{"compound": "bare Co(0001)", "system": "reaction [C5H14NSi]* + MoO2Cl2 → Cl* + [C5H14NSi]MoO2Cl* at a full inhibitor layer of (dimethylamino)trimethylsilane (bound by SiMe3(NMe2) → SiC5H14N* + ½ H2; 2.0 per nm²), 1.47 nm² cell, gas at 10 Pa", "method": "transition-state theory on rev-vdW-DF2//r2SCAN+rVV10", "remark": "not checked against measurements; an upper limit; other bonds change too; with estimated vibrations", "log10 of the net rate per site in s⁻¹ at 250 °C, ignoring competing reactions": 4.2, "log10 of the net rate per site in s⁻¹ at 400 °C, ignoring competing reactions": 4.2, "log10 of the net rate per site in s⁻¹ at 550 °C, ignoring competing reactions": 4.0}
{"compound": "amorphous InGaZnO_x (In/Ga/Zn molar ratio 10/1/1)", "system": "Ga atom (bonded to 5 O; 2.38 Å from the defect) at interstitial H (charge -1; as a hydroxyl; nearest metals Zn at 2.3 Å, Ga at 2.4 Å, In at 2.6 Å, In at 2.6 Å and In at 2.9 Å)", "method": "LAK on r2SCAN geometries", "remark": "such values missed their lab check; a learned potential made the glass; it may ionize in a larger cell; metals trap two of the electrons, and in HSE06 such forms are almost never as stable as charge +1; includes a lasting rearrangement of the glass", "⁷¹Ga C_Q [MHz]": -8.6}
{"compound": "antipolar orthorhombic (Pbca) Hf0.5Zr0.5O2 where Sn occupies 6.25% of the cation sites and uncompensated vacancies occupy 3.12% of the O sites", "system": "0 GPa, Hf15Zr15Sn2O62 quasirandom supercell, single configuration", "method": "r2SCAN+rVV10", "effective coordination number of oxygen": 3.4, "mean bond distance of O to its bonded neighbours [angstrom]": 2.138}
{"compound": "loss of one Cl atom from adsorbed CH3Cl to the Mo(321) surface, leaving CH3* and Cl*", "method": "non-spin-polarized r2SCAN+rVV10//rev-vdW-DF2 in VASP", "remark": "the same calculation in rev-vdW-DF2 missed its lab check; these minima needn't be the lowest", "E_a (forward, from the last local minimum before the TS) [eV]": 0.227, "intrinsic reverse barrier from the local minimum adjoining the transition state on the product side [eV]": 2.929}
{"compound": "amorphous Al2O3 surface at a coverage of 7.2 OH per nm²", "system": "Br atom (bonded to Si; Br-Si 2.40 Å; one of 2 alike) of intact adsorbed SiBr4, surface coverage 0.90 nm⁻²", "method": "r2SCAN+rVV10", "remark": "one small patch, and a learned potential made the glass; the surface is metastable, as it has a lower form; at best metastable, as a reacted form is lower", "z coordinate relative to the highest non-hydrogen atom of the slab without adsorbate [angstrom]": 1.4}
{"compound": "c-CCCH2CHCHCCH2CH/Rh(211)", "method": "r2SCAN+rVV10//rev-vdW-DF2", "remark": "the same calculation in rev-vdW-DF2 missed its lab check; the slab's lower magnetic state isn't used", "formation energy relative to CH4(g) and H2(g) [eV]": 8.53}
{"compound": "amorphous HfO2 with 6.7 OH per nm²", "system": "reaction [C6H5N]H* + Hf(NEtMe)4 → [C6H5N]Hf(NEtMe)3* + HNEtMe (Hf(NEtMe)4 = tetrakis(ethylmethylamido)hafnium) at a full inhibitor layer of aniline (bound by aniline + OH* → C6H6N* + H2O; 4.2 per nm²), less one molecule per cell,, 1.19 nm² cell, gas at 10 Pa", "method": "transition-state theory on HSE06-D3(BJ)//r2SCAN+rVV10", "remark": "not checked against measurements; crowded by its periodic images; one patch of a glass that a learned potential made; with estimated vibrations", "log10 of the net rate per site in s⁻¹ at 150 °C, ignoring competing reactions": -5.5, "log10 of the net rate per site in s⁻¹ at 250 °C, ignoring competing reactions": -5.2, "log10 of the net rate per site in s⁻¹ at 350 °C, ignoring competing reactions": -5.0}
{"compound": "a-SiO2 with a surface OH coverage of 4.1 per nm²", "system": "tetrakis(dimethylamido)hafnium adsorbed on a full inhibitor layer of HCOOH (bound by HCOOH + OH* → CHO2* + H2O; 4.1 per nm²), less one molecule per cell,, 1.45 nm² supercell, gas pressure 10 Pa", "method": "transition-state theory on HSE06-D3(BJ)//r2SCAN+rVV10", "remark": "not checked against measurements; one patch of a glass that a learned potential made; the slab has a lower form; with estimated vibrations", "lg θ_eq for molecular adsorption at 250 °C, with no reactions considered": -9.8}
{"compound": "gaseous TiMe(OMe)3", "method": "PBE0-D3(BJ)", "d_Ti-C (central atom-ligand bond) [angstrom]": 2.080, "d_Ti-O (central atom-ligand bond) [angstrom]": 1.779, "IAO net atomic charge on the central titanium atom [e]": 1.45, "atoms-in-molecules (AIM) charge of the central Ti atom [e]": 2.21}
{"compound": "S atom occupying a grain-boundary interstice in hcp Ru, asymmetric 70° boundary, (10 -6 -4 1)/(8 -6 -2 -9)", "system": "position 11 in the MLIP stability order of 76 sites (most stable = 1), coverage of 0.99 solute atoms per nm²", "method": "r2SCAN + Landauer transport", "remark": "this method missed its lab check on pure metals' clean boundaries", "excess specific resistance relative to the clean boundary [fΩ m²]": 0.062, "resistance–area product (RA) [fΩ m²]": 0.822, "1 − T̄ for electrons incident from the (10 -6 -4 1) grain (T̄ = mean transmission probability) [%]": 53.7, "1 − T̄ for electrons incident from the (8 -6 -2 -9) grain (T̄ = mean transmission probability) [%]": 59.2, "Landauer conductance per unit area [×10¹⁵ S/m²]": 0.6870}
{"compound": "Si0.5Ge0.5(100) with Si–OH and Ge–H on every dimer, alternating sides along the dimer row", "system": "Cl atom (bonded to Mo; one of 2 alike) of intact adsorbed MoO2Cl2, surface coverage 0.82 nm⁻²", "method": "r2SCAN ΔSCF on r2SCAN+rVV10 geometries", "remark": "its lab check passed, but had no case like this; one random arrangement of the alloy; at best metastable, as a reacted form is lower; less sure, as electrons probably drifted into a level that the hole pulls down", "Cl 2p3/2 BE (vs. E_vac of the adsorbate-free surface, one-point calibration to experiment) [eV]": 203.96}
{"compound": "gas-phase DI channel e⁻ + SnH2Br → 2e⁻ + SnHBr⁺ + H", "method": "B2GP-PLYP-D3(BJ)//ωB97X-D3(BJ)", "remark": "not checked against measurements", "thermochemical threshold at 0 K [eV]": 10.39}
{"compound": "amorphous InGaZnO4 of low density (5.53 g/cm³)", "system": "Ga atom (with a share of the trapped electrons; neighbours O at 1.88, 1.91 and 1.93 Å; nearest metal In at 2.62 Å; 3.0 Å from the defect) at interstitial H (charge -1; as a hydroxyl; nearest metals Ga at 2.6 Å, Ga at 2.7 Å, Zn at 2.8 Å, In at 2.9 Å and In at 3.0 Å)", "method": "HSE06 on r2SCAN geometries", "remark": "such values missed their lab check; a learned potential made the glass; metals trap two of the electrons, and in HSE06 such forms are almost never as stable as charge +1; includes a lasting rearrangement of the glass", "⁷¹Ga C_Q [MHz]": 26.3, "electric-field-gradient (EFG) asymmetry η": 0.30}
{"compound": "gas-phase dissociation MgCl(OMe) → MgCl + OCH3", "method": "PBE0-D3(BJ)//ωB97X-D3(BJ)", "remark": "not checked against measurements", "0 K bond dissociation energy [eV]": 3.74}
{"compound": "substitutional Zn at the In site with added H near the interface between amorphous Al2O3 and bixbyite In2O3(001)", "system": "in bixbyite In2O3, 3.9 Å from interface 1", "method": "TASK", "remark": "one site in one model; one charge is only metastable; the same calculation in HSE06 missed its lab check", "ε(+2/+1) above E_V of bixbyite In2O3 [eV]": -0.31, "ε(+2/0) above E_V of bixbyite In2O3 [eV]": -0.42, "ε(+1/0) above E_V of bixbyite In2O3 [eV]": -0.53}
{"compound": "an isolated pair of neutral Rb and Sr atoms", "system": "lowest electronic state found, classical scattering by the repulsive part of the potential, by centre-of-mass energy", "method": "scalar-relativistic ωB97M-V", "remark": "not checked against measurements", "diffusion cross-section Q⁽¹⁾ at E = 100 eV [Å²]": 5.37, "diffusion cross-section Q⁽¹⁾ at E = 300 eV [Å²]": 3.12, "diffusion cross-section Q⁽¹⁾ at E = 1000 eV [Å²]": 1.57, "diffusion cross-section Q⁽¹⁾ at E = 3000 eV [Å²]": 0.823}
{"compound": "fcc metallic lithium", "method": "PBEsol", "remark": "not checked against measurements", "product of bulk resistivity and electron mean free path, ρ₀λ, for constant mean free path [×10⁻¹⁶ Ω m²]": 9.41}
{"compound": "(benzene)(1,3-cyclohexadiene)ruthenium adsorbed on β-Si3N4(0001) with 6.0 F and 6.0 NH per nm²", "system": "coverage 0.67 per nm², intact", "method": "r2SCAN+rVV10", "net charge of the adsorbed species by Bader partitioning [e]": 0.04, "change in vacuum level on adsorption [eV]": -0.21}
{"compound": "TiN(001)/amorphous SiO2/TiN(001) with an excess of 1.7 O atoms nm⁻²", "system": "C on O's site (2.7 Å into the amorphous SiO2 from the electrode's outer plane; nearest its centre are C at 0.0 Å, Si at 1.7 Å and Si at 1.8 Å) in a stack", "method": "PBEsol on r2SCAN geometries", "remark": "atoms' shifts narrowly missed their lab check; one small model of the interface; atoms move off their sites", "change in Si 2p binding energy on introducing the defect (initial-state model, single atom, lower in value of 2 kinds of site 3.3 Å from the defect centre) [eV]": -0.59, "initial-state Si 2p core-level shift (CLS) in binding energy due to the defect for a single atom at 3.3 Å from its centre (higher in value of 2 inequivalent sites there) [eV]": -0.38}
{"compound": "amorphous ZrSiO4", "system": "one He atom, at one cell's bottleneck, in a ring of 3 Zr, 2 Si and 5 O atoms, centred 1.99 Å from the nearest atom of the undisturbed glass, closest contact He to O 2.15 Å, at the transition state", "method": "r2SCAN+rVV10", "remark": "a learned potential made the glass", "net charge on the He atom by Bader partitioning [e]": -0.03, "max. atomic displ. (host atoms) [angstrom]": 0.17, "host strain energy [eV]": 0.13}
{"compound": "tetragonal (P42/nmc) ZrO2 with N on 3.12% of the anion sites and compensating vacancies on 1.56% of the O sites", "system": "clamped to the polar phase's (111) plane at +2% biaxial strain, in its own lowest orientation, Zr32O61N2 cell", "method": "r²SCAN", "remark": "not checked against measurements; the tetragonal cell is distorted, and is tetragonal only on average", "shortest edge length of the pseudo-cubic unit cell [angstrom]": 5.124, "second-longest pseudocubic lattice parameter [angstrom]": 5.152, "longest cell edge in the pseudocubic setting [angstrom]": 5.260}
{"compound": "bare Cu(111) surface", "system": "reaction [C11H19O2]* + Hf(NMe2)4 → NMe2* + [C11H19O2]Hf(NMe2)3* (Hf(NMe2)4 = tetrakis(dimethylamido)hafnium) at a full inhibitor layer of 2,2,6,6-tetramethyl-3,5-heptanedione (enol) (bound by Hthd → C11H19O2* + ½ H2; 1.3 per nm²), 1.48 nm² supercell, gas pressure 10 Pa", "method": "transition-state theory on rev-vdW-DF2//r2SCAN+rVV10", "remark": "not checked against measurements; a product has no bond to the surface, and might desorb; an unconfirmed saddle; with estimated vibrations", "log10 of the reverse rate constant in s⁻¹ at 250 °C": 5.5}
{"compound": "SrNi2P2", "space_group": "I4/mmm, No. 139", "system": "crystal structure from r2SCAN", "method": "LAK + Boltzmann transport with a constant relaxation time", "remark": "the same calculation in r2SCAN missed its lab check on Hall coefficients for a constant mean free path; a component's sign depends on the scattering that is assumed; so anisotropic that a polycrystal's value can lie far from the mean", "ordinary R_H (B ∥ a, B → 0, 295 K) [×10⁻¹⁰ m³/C]": 0.766, "normal Hall coefficient at 295 K in a weak magnetic field parallel to c (negative for n-type conduction) [×10⁻¹⁰ m³/C]": -0.500, "direction-averaged ordinary low-field Hall coefficient R_H at 295 K (negative for electrons) [×10⁻¹⁰ m³/C]": 0.344}
{"compound": "clean Ge(001)-(2×1) surface", "system": "reaction BH3(g) → BH2* + H* (dissociative adsorption; BH2 goes to the Sn atom and H to the Ge atom) at the two atoms of one dimer (bare Ge and bare Sn), slab model with a 2.56 nm² lateral cell", "method": "transition-state theory on rev-vdW-DF2//r2SCAN+rVV10", "remark": "r2SCAN+rVV10 missed its lab check on barriers; the adsorbed state is at another site", "common logarithm of the rate constant in s⁻¹ for the adsorbed reactant to cross the barrier at 300 °C": 9.1, "common logarithm of the rate constant in s⁻¹ for the adsorbed reactant to cross the barrier at 400 °C": 9.7, "common logarithm of the rate constant in s⁻¹ for the adsorbed reactant to cross the barrier at 500 °C": 10.2}